First-principles data

[HISS] Sc4As3S in No. 65 (remark: without LO-TO splitting): maximum zone-center phonon frequency (no LO-TO splitting) = 302 cm^-1